DFT results

With HISS, we obtain for Nb_Zr in monoclinic ZrO2 (P2_1/c, No. 14) (total magnetic moment 0 μB for q = +1 and 1 μB for q = 0) (remark: such values missed their lab check) a photoluminescence linewidth at 0 K for recombination of a conduction-band electron with the defect in charge state +1 of 0.63 eV.